Crystal & Space group & System & lab value & Functional & Computed energy gap [eV] \\
\hline
scandium aluminum chloride (ScAlCl$_{6}$) & - & 2D sheet, +3% biaxial strain in its plane & - & DFT (r2SCAN) & 4.25 \\
Mn-Pt-Co compound MnPtCo$_{4}$ & Cmmm, no. 65 & - & - & DFT-PBEsol & 0.00 \\
Ga$_{3}$Al$_{5}$P$_{4}$As$_{4}$ & P1, no. 1 & - & - & DFT (r2SCAN) & 0.00 \\
BaSrAg2BiSb & Imm2 & - & - & optPBE-vdW & 0.00 \\
MnSe & P-3m1 & -1% biaxial strain in the (0001) plane & unstrained MnSe (NaCl type, Fm-3m): band gap 2.5 eV & hybrid DFT (HSE06) & 2.74 \\
Y$_{8}$C$_{2}$BiAs$_{3}$ & Amm2, no. 38 & - & - & hybrid DFT (HSE06) & 0.00 \\
Fe2WCSn & P4/mmm & +1% biaxial strain in the (001) plane & - & BLYP & 0.00 \\
Ir-Co-Pd-Ga compound IrCo$_{2}$PdGa$_{4}$ & C2/m, no. 12 & R-3m order & - & HSEsol & 0.00 \\
Ca$_{2}$TeF$_{2}$ & P$\bar{3}$m1, no. 164 & - & - & hybrid DFT (HSE06) & 2.42 \\
Rb2NaFeBr6 & Immm & spins parallel & - & hybrid DFT (HSE06) & 2.32 \\
hafnium tin sulfide (HfSn$_{2}$S$_{6}$) & C2/m, no. 12 & - & - & HSE12s & 1.60 \\
Cu2BiMnSe4 & I-42m & - & - & DFT (r2SCAN) & 0.00 \\